First-principles data

When Ba2BiAlTe5 (Pnma, orthorhombic) is calculated with r2SCAN meta-GGA, the bulk modulus is 24 GPa.
We ran DFT (PBEsol) on Au2Si (Fm-3m) and found that its bulk modulus is 140 GPa.